DFT results

Calculations on an aluminum interstitial in Ca3Al2As4 (C2/c) with r²SCAN with HSE06 band edges yield a transition level above valence band (+3/+2) of 0.66 eV, a transition level below conduction band (+3/+2) of 1.07 eV, a transition level above valence band (+2/+1) of 0.92 eV, a transition level below conduction band (+2/+1) of 0.81 eV, a transition level above valence band (+1/0) of 1.16 eV and a transition level below conduction band (+1/0) of 0.57 eV.
Calculations on a (101) slab of BaMg2Si2 (I4/mmm) (a half-occupied layer of Ba termination above Mg) with r2SCAN yield a tensile surface stress averaged over directions of 0.6 N/m.